{"compound": "polar orthorhombic (Pca21) HfO2 with B on 6.25% of the cation sites and compensating vacancies on 1.56% of the O sites", "system": "stress-free, one quasi-random Hf30B2O63 cell, uniform polarization reversal with the polar and spacer layers swapping roles", "method": "r²SCAN+rVV10", "remark": "not checked against measurements", "total energy change on polarization reversal with the dopant configuration frozen [meV per formula unit]": 79.9, "c-axis spontaneous polarization, half the polarization change on switching [μC/cm2]": 40.8}
{"compound": "Ti-doped polar orthorhombic Hf0.5Zr0.5O2 (Pca2₁) with Ti on 12.5% of cation sites", "system": "stress-free cell, one SQS of composition Hf14Zr14Ti4O64, uniform +P to -P reversal, polar ↔ spacer layers", "method": "r2SCAN", "remark": "not checked against measurements", "total energy change on polarization reversal with the dopant configuration frozen [meV per formula unit]": -1.4, "c-axis spontaneous polarization, half the polarization change on switching [μC/cm2]": 45.5}
{"compound": "vacancy-compensated Mg-doped Pca2₁ Hf0.5Zr0.5O2, Mg on 3.12% of cation sites and vacancies on 1.56% of O sites", "system": "(111) film, +1% biaxial strain, Zr16Hf15MgO63 SQS cell, homogeneous polarization switching with polar and spacer layers interchanged", "method": "LDA", "remark": "not checked against measurements", "total energy change on polarization reversal with the dopant configuration frozen [meV per formula unit]": 17.4, "c-axis spontaneous polarization, half the polarization change on switching [μC/cm2]": 50.8}
{"compound": "Ti-doped polar orthorhombic ZrO2 (Pca2₁) with Ti on 6.25% of cation sites", "system": "(001) film, +3% biaxial strain, Zr30Ti2O64 SQS cell, homogeneous polarization switching with polar and spacer layers interchanged", "method": "r²SCAN+rVV10", "remark": "not checked against measurements", "total energy change on polarization reversal with the dopant configuration frozen [meV per formula unit]": 0.0, "c-axis spontaneous polarization, half the polarization change on switching [μC/cm2]": 35.0}
{"compound": "wurtzite AlN alloyed with Cr at 41.7% of the cation sites", "system": "zero external stress, single Al28Cr20N48 SQS cell, concerted ferroelectric switching via layered hexagonal geometry", "method": "LDA", "remark": "not checked against measurements; an electronic state is unsure; a structure has almost no gap, so the k-mesh may be too coarse; a structure wasn't relaxed in its final electronic state", "total energy change on polarization reversal with the dopant configuration frozen [meV per formula unit]": 9.8}
{"compound": "vacancy-compensated Mg-doped Pca2₁ HfO2, Mg on 3.12% of cation sites and vacancies on 1.56% of O sites", "system": "(111) film, +1% biaxial strain, Hf31MgO63 SQS cell, homogeneous polarization switching with polar and spacer layers interchanged", "method": "r2SCAN", "remark": "not checked against measurements", "total energy change on polarization reversal with the dopant configuration frozen [meV per formula unit]": 14.3, "c-axis spontaneous polarization, half the polarization change on switching [μC/cm2]": 46.6}
{"compound": "Te-doped polar orthorhombic Hf0.5Zr0.5O2 (Pca2₁) with Te on 6.25% of cation sites", "system": "stress-free cell, one SQS of composition Hf15Zr15Te2O64, uniform +P to -P reversal, polar ↔ spacer layers", "method": "r²SCAN+rVV10", "remark": "not checked against measurements", "total energy change on polarization reversal with the dopant configuration frozen [meV per formula unit]": 0.0, "c-axis spontaneous polarization, half the polarization change on switching [μC/cm2]": 49.7}
{"compound": "polar orthorhombic (Pca21) ZrO2 with Mg on 3.12% of the cation sites and compensating vacancies on 1.56% of the O sites", "system": "(001) film at +1% biaxial strain, one quasi-random Zr31MgO63 cell, uniform polarization reversal with the polar and spacer layers swapping roles", "method": "PBEsol", "remark": "not checked against measurements", "total energy change on polarization reversal with the dopant configuration frozen [meV per formula unit]": 15.8, "c-axis spontaneous polarization, half the polarization change on switching [μC/cm2]": 46.8}